[r²SCAN+rVV10] trigonal CoPt2Te6 in #162: calculated band gap = 0.0 eV
[HSE06] NaLi3(NH2)4 in I-4: calculated band gap = 4.2 eV
[HSE06] orthorhombic CaAg2SiSe4 in #23: calculated band gap = 0.8 eV
[HSE06] orthorhombic RbGd2CuS4 in #63: calculated band gap = 2.0 eV
[HSE06] monoclinic GaCr5S8 in #8: calculated band gap = 2.0 eV
[HSE06] monoclinic AgCoF4 in #14: calculated band gap = 1.9 eV
[HSE06] FrYPo2 in P63/mmc: calculated band gap = 1.7 eV
[HSE06] trigonal BaAlNpO6 in #149: calculated band gap = 2.9 eV